## atomic Cl adsorbed on GaN(0001), with three F for every four top Ga atoms, adsorbate density 0.95 nm^-2
RPBE-D3//r²SCAN+rVV10 results
remark: not checked against measurements; a self-trapped state could be lower; the gap nearly closes, so it's sensitive to the cell and method; the slab has an unscreened polarization field; a bond of the surface opens
electronic adsorption energy ΔE_ads, exothermic negative: -1.51 eV
adsorption energy with respect to 1/2 Cl2(g): -0.22 eV

## bare W(110) slab, reaction MoCl5 → MoCl4* + Cl* at a full inhibitor layer of bis(dimethylamino)dimethylsilane (bound by SiMe2(NMe2)2 → SiC4H12N* + C2H6N*; 1.3 per nm²), 1.48 nm² supercell, gas pressure 10 Pa
transition-state theory on rev-vdW-DF2//r²SCAN+rVV10 results
remark: not checked against measurements; an unconfirmed saddle; the adsorbed precursor is ionized, so this holds only at about one per cell; the inhibitors move aside, over an unknown barrier; with estimated vibrations
common logarithm of the net per-site reaction rate in s⁻¹ at 250 °C, competition from other reactions ignored: 4.1
common logarithm of the net per-site reaction rate in s⁻¹ at 400 °C, competition from other reactions ignored: 4.1
common logarithm of the net per-site reaction rate in s⁻¹ at 550 °C, competition from other reactions ignored: 4.0

## 2H-WSe2 [P63/mmc], Bi on W's site
DFT-HSE06 results
d_min(Bi–Se), q = 0: 2.70 Å
bismuth displacement from the lattice site in the 0 charge state: 0.24 Å
d_min(Bi–Se), q = -1: 2.71 Å
bismuth displacement from the lattice site in the -1 charge state: 0.25 Å
d_min(Bi–Se), q = -2: 2.74 Å
bismuth displacement from the lattice site in the -2 charge state: 0.16 Å

## unsupported (100) nanosheet comprising 6 cationic layers of orthorhombic Pca21-Hf0.5Zr0.5O2, unpassivated surfaces, -3% equibiaxial strain, polar direction c, Hf and Zr ordered in alternate layers
LDA on r²SCAN+rVV10 geometries results
remark: not checked against measurements
E_surf (mean of both faces, relative to the equally strained crystal): 1.89 J/m²
E − E_bulk(monoclinic P21/c, unstrained): 549.7 meV per cation
bulk energy difference ΔE (equally strained parent crystal minus unstrained monoclinic P21/c): 77.3 meV per cation
vacuum level of the positively polarized surface relative to the negatively polarized surface: -0.15 eV

## clean Ru(0001) vs. β-Si3N4(0001) (6.0 OH/nm², 6.0 NH/nm²), initial uptake of tricarbonyl(trimethylenemethane)ruthenium after the inhibitor 3-hexyne (100 Pa; a layer with a one-molecule gap in each cell wherever it stays), at 10 Pa precursor
transition-state theory on optB88-vdW//r²SCAN+rVV10 (no better than guessing on published processes) results
remark: r2SCAN+rVV10 missed its lab check on sticking probabilities; first steps on ideal surfaces, not a film's selectivity; the slab has a lower form; this approach missed its lab check on selectivity; uptake on Ru(0001) is rough; uptake on hydroxylated Si3N4 may be too low
lg of the uptake rate on Ru(0001) relative to that on hydroxylated Si3N4, at 150 °C: -2.3

## amorphous In-Ga-Zn oxide (In:Ga:Zn = 1:3:2), O atom (bonded to 2 Ga and 1 Zn; 3.98 Å from the defect) at interstitial H (charge -1; as a hydroxyl; nearest metals Zn at 2.3 Å, Ga at 2.4 Å, Ga at 2.4 Å, In at 2.8 Å and In at 3.2 Å)
DFT-r2SCAN results
remark: such values missed their lab check; a learned potential made the glass; metals trap two of the electrons, and in HSE06 such forms are almost never as stable as charge +1; includes a lasting rearrangement of the glass
nuclear quadrupole coupling constant C_Q of ¹⁷O: 5.47 MHz
asymmetry parameter of the nuclear quadrupole interaction: 0.32

## Hf_Ni substitutional defect 0.7 Å beneath the Ni-terminated (100) surface of δ-Ni2Si, shortest axis b, longest axis c
rev-vdW-DF2 results
height of Hf relative to the top atomic plane of the clean surface: -0.42 Å
Hf offset from the lattice site: 0.66 Å
Hf–Ni NN distance: 2.41 Å
Hf–Si NN distance: 2.72 Å
Bader net atomic charge Q(Hf): 1.42 e
largest shift in a host atom's position: 1.13 Å

## interstitial oxygen in amorphous indium gallium zinc oxide (In:Ga:Zn = 1:3:6), charge -1, with O bonded to Zn at 1.98 Å, Ga at 2.01 Å, Zn at 2.16 Å
DFT-r2SCAN results
remark: a learned potential made the glass
net atomic charge of that O from Bader analysis: -0.97 e

## diamond (C), La_C center
DFT-HSE06 results
remark: not converged with the cell's size; less sure for a partly filled d or f shell; a charge may not be stable; the host's gap may be too narrow; not checked against measurements
charge-state transition level (2+/1+) referenced to the VBM: 0.03 eV
charge-state transition level (2+/1+) under the CBM: 5.26 eV

## amorphous form of InGaZnO4, O atom (bonded to 1 In and 2 Ga; 1.80 Å from the defect) at interstitial H (charge +1; as a hydroxyl; nearest metals In at 2.3 Å, Ga at 2.4 Å, In at 2.5 Å, Ga at 2.6 Å and Ga at 2.9 Å)
DFT-r2SCAN results
remark: such values missed their lab check; a learned potential made the glass
nuclear quadrupole coupling constant C_Q of ¹⁷O: 4.71 MHz
asymmetry parameter of the nuclear quadrupole interaction: 0.21

## gas-phase reaction Ir(Me-amd)(chd) → Ir(Me-amd) + chd, Me-amd: N,N'-dimethylacetamidinato, chd: 1,3-cyclohexadiene
a collision-limit estimate on CCSD(T)//PBE0-D3(BJ) results
remark: not checked against measurements
upper limit of log10 k∞ (k∞ in s⁻¹) at 200 °C: -25.6
upper limit of log10 k∞ (k∞ in s⁻¹) at 300 °C: -17.5
upper limit of log10 k∞ (k∞ in s⁻¹) at 400 °C: -11.8

## CH adsorbed on Mo(111)
rev-vdW-DF2 results
smallest bond length between C of the adsorbate and Mo of the surface: 2.11 Å
C-H bond length of the adsorbed species: 1.11 Å

## CH2I⁺ + CH3 + 2e⁻ channel in electron ionization of gas-phase C2H5I, parent molecule: iodoethane
r²SCAN-D4//ωB97X-D3(BJ) results
thermodynamic energy threshold E_thr at 0 K: 11.97 eV

## β-Si3N4 [P6_3/m], P_N center, charge +1, spin 1/2, on the N site with 3 Si at a mean 1.73 Å, about C3h symmetry, nucleus: N with 3 Si at 1.76 Å, 2.78 Å from the atom with the most spin, mean of 2 alike
DFT-HSE06 results
remark: this charge is never the stable one
net p-electron spin within the atom's projector augmented-wave sphere: 0.077 electrons

## a-SiC:H with 42 at.% H (modeled as Si40C44H60), one H2O molecule, at one supercell's bottleneck, with a closest H–H contact of 1.37 Å and its centre 1.56 Å from the nearest atom of the empty host
r²SCAN+rVV10 results
remark: not checked against measurements; the glass is a bond-switching model
gas permeation barrier, taken as the maximum insertion energy along the easiest path through the glass with respect to the free gas: 1.22 eV
diffusion barrier (highest point on the lowest-barrier path through the glass, relative to the lowest-energy site): 1.51 eV
ΔE_ZPE for the barrier to permeation: 0.09 eV

## Mo(N(CH3)2)4(NH3) adsorbed on Mo/N-terminated β-Mo2N(001)
rev-vdW-DF2 results
remark: some starts fell apart, so it may be short-lived
q_Bader(ads): -0.72 e
ΔΦ (after minus before adsorption) at one adsorbate per 1.62 nm²: -0.93 eV
harmonic ν_max of the adsorbate: 3443 1/cm

## the aqueous conversion of [Ru(HO2)(OH)3(H2O)2] (octahedral, triplet, ligand bound by 1 O, protonated at O) to [Ru(HO2)(OH)3(H2O)] (trigonal bipyramidal, singlet, ligand bound by 1 O, protonated at O), balanced by liquid water; ligand, in any protonation state: peroxide
PBE0-D3(BJ)/SMD//B3LYP-D4 with no outer waters results
remark: not checked against measurements
standard Gibbs energy difference (products − reactants) at 25 °C: -2.2 kJ mol⁻¹

## InCl3 adsorbed on hydroxylated β-Ga2O3(010), with 5.8 terminal OH and 5.8 bridging OH per nm², coverage 0.73 per nm², intact
r²SCAN+rVV10 results
shortest Cl_ads–Ga_surf bond distance: 2.61 Å
shortest In_ads–O_surf bond distance: 2.20 Å
smallest H-acceptor separation among surface-donated O-H···Cl hydrogen bonds: 2.35 Å
maximum adsorption-induced In–Cl bond length change: 0.250 Å

## tetragonal GeO2, In_Ge center, -1 charge state, 1 × 10²⁰ defects per cm³, excluding scattering by free carriers, isotropic average
r²SCAN + T-matrix and Boltzmann transport results
remark: this method missed its lab check on dopants that give free carriers; the defect's scattering is probably a little low
lattice thermal conductivity suppression (1 − κL/κL,0) at 300 K: 22 %
additional thermal resistivity at 300 K: 5.2 m K/kW

## Lu-doped wurtzite AlN with Lu on 16.7% of cation sites, film orientation (0001), +2% biaxial strain, Al40Lu8N48 simulation cell, one quasi-random structure
DFT (LDA) results
remark: the same calculation in r2SCAN+rVV10 missed its lab check
kt2 (electromechanical coupling): 21.0 %

## reaction Ru(CO)4(g) + 6 Al(CH3)3(g) → RuAl6(s) + 4 CO(g) + 18 CH3(g), per Ru(CO)4 consumed
optB88-vdW//rev-vdW-DF2 results
remark: this method missed its lab check, putting depositions too far uphill
ZPE-uncorrected reaction energy (electronic energies only): 32.09 eV
ΔrG at 200 °C, pi = 1 bar for every gas: 21.06 eV
ΔrG at 300 °C, pi = 1 bar for every gas: 19.11 eV
ΔrG at 400 °C, pi = 1 bar for every gas: 17.18 eV

## Se + Ag system (two neutral atoms in free space), lowest state found, E(AB) − E(A) − E(B)
scalar-relativistic MP2 results
remark: not checked against measurements
interaction potential at an internuclear distance of 0.45 Å: 3289.4 eV
interaction potential at an internuclear distance of 0.5 Å: 2340.6 eV
interaction potential at an internuclear distance of 0.6 Å: 1281.6 eV
interaction potential at an internuclear distance of 0.7 Å: 762.4 eV
interaction potential at an internuclear distance of 0.8 Å: 470.1 eV
interaction potential at an internuclear distance of 0.9 Å: 290.0 eV

## InMe3 adsorbed on fluorinated rutile TiO2(110), with 5.2 terminal F and 5.2 bridging F per nm², adsorbed as the whole molecule, 0.87 per square nanometre
rev-vdW-DF2//r²SCAN+rVV10 results
remark: not checked against measurements; partly dissociated, with a bond stretched by over 18%; the gap nearly closes, so it's sensitive to the cell and method; depends on the slab's thickness; the surface is metastable, as it has a lower form; at best metastable, as a reacted form is lower in r2SCAN+rVV10
electronic adsorption energy ΔE_ads, exothermic negative: -1.09 eV

## C15 Al2Ca [Fd-3m], averaged over orientations, single crystal with fully diffuse surfaces
RPBE + a Boltzmann size-effect model results
remark: not checked against measurements; its bulk resistivity comes from a calculation that missed its lab check
electrical resistivity at T = 295 K for a square cross-section interconnect line with 5 nm width: 33.2 μΩ cm
electrical resistivity at T = 295 K for a square cross-section interconnect line with 10 nm width: 21.7 μΩ cm
electrical resistivity at T = 295 K for a square cross-section interconnect line with 20 nm width: 16.0 μΩ cm
electrical resistivity at T = 295 K for a square cross-section interconnect line with 50 nm width: 12.7 μΩ cm

## 4H-SiC [P6_3mc], (B_C–O_C) defect complex, 4H polytype, charge 0, spin 1/2, on the hexagonal site of C and the quasi-cubic site of C, about Cs symmetry, nucleus: Si with 4 C at 1.88 to 1.89 Å, 2.91 Å from the atom with the most spin
r²SCAN on HSE06 geometries results
net spin within the atom's Voronoi cell: 0.028 electrons

## the gas-phase dissociative electron attachment e⁻ + MnOF2 → MnF2⁻ + O
B2GP-PLYP-D3(BJ)//ωB97X-D3(BJ) results
remark: not checked against measurements; spin-contaminated
thermodynamic energy threshold E_thr at 0 K: 0.74 eV

## aqueous cleavage of the Si-N bond of Si(NH2)3-NHSiH3 (a cluster model of silicon nitride) by HO2⁻ (keeping its O-O bond), 3 added explicit waters, c(etchant) = 1 mol/L, along the associative path
r²SCAN-D4/SMD//B3LYP-D4 results
remark: this method missed its lab check; ωB97M-V's Si-N barriers are far below those from measured etch rates
ΔG‡ at 25 °C (maximum rise in G from the reactants or any prior minimum): 47.8 kJ mol⁻¹
log10 of the Eyring rate constant per bond (s⁻¹) at 25 °C and 1 M etchant: 4.4

## gas-phase reaction AlCl3 → AlCl2 + Cl
a collision-limit estimate on PBE0-D3(BJ) with Lindemann falloff results
remark: not checked against measurements
lg(k_upper / s⁻¹) at 300 °C, 100 Pa of N2: -28.7

## Al,Y-codoped m-ZrO2 (P21/c), 3.12% Al and 3.12% Y per cation site, compensating V_O on 1.56% of O sites, zero pressure, one Zr30AlYO63 SQS
r²SCAN+rVV10 results
remark: not checked against measurements
isotropic aggregate bulk modulus, (KV + KR)/2: 175 GPa
shear modulus (Voigt–Reuss–Hill average): 92 GPa

## O-loss channel forming NbBr3⁻ in DEA to gaseous NbOBr3
PBE0-D3(BJ)//ωB97X-D3(BJ) results
remark: not checked against measurements
thermodynamic energy threshold E_thr at 0 K: 4.98 eV

## F on O's site in a stack of amorphous HfO2 and amorphous SiO2 between TiN(001) electrodes with 1.7 more O per nm², 2.1 Å from the electrode's outer plane at interface 1 (with the amorphous HfO2), at a site bonded to 2 Hf + 1 Ti, 8.6×10¹³ per cm²
DFT-HSE06 results
remark: one site in one model
defect-to-electrode electron transfer (Bader charge analysis): 0.47
net atomic charge of F from Bader analysis: -0.81 e

## cyclo[C(CHCH3)CHCHCHCH] adsorbed on Si-terminated CoSi2(111) precovered with 16.1 Si per nm², surface cell area 1.49 nm²
rev-vdW-DF2 results
smallest bond length between C of the adsorbate and Si of the surface: 1.96 Å
maximum C–C bond distance in the adsorbate: 1.53 Å